BaGa2 (Imma, orthorhombic) / r2SCAN / occupation n_5p per Ba atom: 5.9 / centroid of the occupied Ba 5p PDOS (EF = 0): -14.05 eV / occupation n_4s per Ga atom: 1.3 / centroid of the occupied Ga 4s PDOS (EF = 0): -6.23 eV / occupation n_4p per Ga atom: 2.5 / centroid of the occupied Ga 4p PDOS (EF = 0): -2.53 eV
Mn2GaCr3Se8 (R-3m) / r2SCAN / closest Mn–Se contact distance: 2.50 angstrom / closest Cr–Se contact distance: 2.55 angstrom / closest Ga–Se contact distance: 2.59 angstrom
C4H4BrN2NaO3 (C2/c, monoclinic) / r2SCAN+rVV10 / stiffness coefficient c44: 6.3 GPa / stiffness coefficient c55: 20.6 GPa / stiffness coefficient c66: 10.6 GPa / stiffness coefficient c15: -7.3 GPa / stiffness coefficient c25: -1.4 GPa / stiffness coefficient c35: -7.3 GPa
Zr2CuGa3 (Fmmm, orthorhombic) / r2SCAN / occupation n_4p per Ga atom: 2.4 / centroid of the occupied Ga 4p PDOS (EF = 0): -3.33 eV
Hf6CoCu (I4/mmm) / r2SCAN / avg. Bader charge (Hf): 0.44 e / avg. Bader charge (Co): -1.37 e / avg. Bader charge (Cu): -1.26 e
Sc2RuIrGa4 (Amm2, orthorhombic) / r2SCAN / CIELAB lightness: 77 / CIELAB a* (+ red, − green): 0.00 / b* coordinate in CIELAB colour space: 4 / CIELAB chroma C*: 4
Sc3Co2IrSn3 (P-62m, hexagonal) / r2SCAN / plasma frequency: 2.06 eV / Fermi-surface rms average of vF: 2.67 ×10⁵ m/s / ρλ: 33.1 ×10⁻¹⁶ Ω m² / lowest plasma frequency ωp: 1.39 eV / maximum plasma frequency: 2.99 eV / electrical resistivity times electron mean free path (ρ·λ) for transport along the best axis: 17.7 ×10⁻¹⁶ Ω m²
PdPtSb6 (C2/m, monoclinic) / r2SCAN+rVV10 / ρλ product along the least favorable axis: 21.0 ×10⁻¹⁶ Ω m²
alpha-cesium chloride / r2SCAN+rVV10 / electron DOS effective mass: 1.0 m0 / 300 K effective density of conduction-band states NC: 2.7e+19 per cm³ / energy separation to the next conduction band: 0.00 eV / hole effective mass mh*: 3.3 m0 / valence-band density-of-states effective mass: 6.2 m0 / effective density of states in the valence band at room temperature: 3.9e+20 per cm³
Y8As3NSe4 (R-3m, rhombohedral) / r2SCAN / CIELAB lightness: 49 / CIELAB a* (+ red, − green): -7 / b* coordinate in CIELAB colour space: -13 / CIELAB chroma C*: 15
Y2Pd4GaSn3 (P-4m2, tetragonal), Sn-119 Moessbauer spectrometry / r2SCAN / site-averaged isomer shift δIS (CaSnO3 or SnO2 reference): 1.62 mm/s
LaPd6Cu6 (Immm) / r2SCAN / avg. Bader charge (La): 1.60 e / avg. Bader charge (Pd): -0.34 e / avg. Bader charge (Cu): 0.07 e
Ag3SeF (P2_1/c, monoclinic) / r2SCAN shifted to the HSE06 gap / index of refraction at 11° to the a-axis for a wavelength of 589 nm: 2.71 / index of refraction at 589 nm for light polarized 35° from the c-axis: 3.33 / refractive index for 589 nm light polarised parallel to the b-axis: 3.82
AuVO4 (Cc, monoclinic) / r2SCAN with spin–orbit coupling / magnitude of the valence-band spin splitting: 210 meV / conduction-band spin splitting Δc: 43 meV
MgAg6Ga4 (P-6m2, hexagonal) / r2SCAN / plasma frequency: 6.57 eV / Fermi-surface rms average of vF: 10.2 ×10⁵ m/s / ρλ: 12.5 ×10⁻¹⁶ Ω m² / lowest plasma frequency ωp: 6.25 eV / maximum plasma frequency: 6.72 eV / electrical resistivity times electron mean free path (ρ·λ) for transport along the best axis: 12.3 ×10⁻¹⁶ Ω m²
Zr2Ti3S2 (C2/m, monoclinic) / r2SCAN / average atomic basin volume of zirconium from Bader analysis: 17.4 Å^3 / average atomic basin volume of titanium from Bader analysis: 13.7 Å^3 / average atomic basin volume of sulfur from Bader analysis: 19.4 Å^3
Pt3AlSi5 (C2/c) / r2SCAN / unscreened Drude ħω_p: 4.94 eV / lowest bare plasma energy over all polarisations: 4.78 eV / lowest-energy plasmon: 20.92 eV / localized surface plasmon resonance quality factor −ε1/ε2 at 633 nm: 0.10 / solar-weighted absorptance of an optically thick sample: 46 % / light transmittance τv of a 10 nm layer: 47 %
Li3MnFeO6 (C2, monoclinic) / r2SCAN+U / occupation n_3d per Mn atom: 4.8 / DOS-weighted average of E − E_VBM over occupied Mn 3d states: -3.54 eV / occupation n_3d per Fe atom: 5.6 / DOS-weighted average of E − E_VBM over occupied Fe 3d states: -5.36 eV / occupation n_2p per O atom: 5.0 / DOS-weighted average of E − E_VBM over occupied O 2p states: -2.43 eV
Tl3TmY2Te6 (C2/m, monoclinic) / r2SCAN+rVV10 shifted to the HSE06 gap / static refractive index n(0): 2.99 / optical dielectric constant: 8.93 / RI at 589 nm: 3.46 / Δn(λ → ∞): 0.086 / refractive-index anisotropy at 589 nm: 0.093 / direct absorption onset at α = 1 μm⁻¹: 2.41 eV
NiHfF6 (Fm-3m, cubic) / r2SCAN+U / Ni-site μ_spin magnitude (incl. SOC): 1.77 μ_B
Hf3O3N2 (Cmcm, orthorhombic) / r2SCAN shifted to the HSE06 gap / direct absorption onset at α = 1 μm⁻¹: 4.75 eV / computed absorption edge offset above Eg: 0.17 eV / direct absorption onset at α = 10 μm⁻¹: 4.91 eV / direct absorption coefficient at 589 nm: 0.00 per μm / η_max of an ideal 0.5 μm thick solar cell (direct transitions only): 0.0 %
Sr2CeNpP4 (P2/m, monoclinic) / r2SCAN+rVV10 / electron effective mass at 2° from the c axis: 13 m0 / effective electron mass at 2° to the a* axis: 27 m0 / electron m* (∥ b): 40 m0
BaLa3Ru (C2/m) / r2SCAN / wavelength of the reflectance dip: 500 nm / R at the reflectance dip: 50 %
Co3Rh2Ga8 (Cmmm) / r2SCAN / avg. Bader charge (Co): -0.45 e / avg. Bader charge (Rh): -0.92 e / avg. Bader charge (Ga): 0.40 e
NiTiWO6 (P-31c, trigonal) / r2SCAN+U / closest W–O contact distance: 1.92 angstrom / closest Ti–O contact distance: 1.96 angstrom / closest Ni–O contact distance: 2.12 angstrom
AgZn2F5 (Cmcm, orthorhombic) / r2SCAN / CBM effective mass: 0.47 m0
V4O3F9 (P1) / r2SCAN+U / effective hole mass parallel to b: 1.7 m0
CaMgPt2Al (I-4m2) / r2SCAN / occupation n_5d per Pt atom: 9.3 / centroid of the occupied Pt 5d PDOS (EF = 0): -3.49 eV / occupation n_3p per Al atom: 2.5 / centroid of the occupied Al 3p PDOS (EF = 0): -3.50 eV
2H-barium manganite (P6_3/mmc, hexagonal) / r2SCAN+U / dE_g/dP: 14.6 meV/GPa / computed volume deformation potential of the band gap aV: -1.34 eV / computed direct-gap volume deformation potential aV: -1.34 eV / d(log moment)/d(log volume): 0.30 / bulk modulus of elasticity: 91.8 GPa
Ba3Mg2Zn4 (C2/m) / r2SCAN / average atomic basin volume of barium from Bader analysis: 31.8 Å^3 / average atomic basin volume of magnesium from Bader analysis: 15.5 Å^3 / average atomic basin volume of zinc from Bader analysis: 37.1 Å^3
Sr2La6Cu3IrO16 (C2/m, monoclinic) / r2SCAN+U / energy above the convex hull: 36 meV/atom / density ρ: 7.10 g/cm3 / formation energy with SOC: -2.755 eV atom⁻¹
CH10AlFN2O6P2 (Cmcm, orthorhombic) / r2SCAN+rVV10 / E(VB) − E(VB−1): 0.00 eV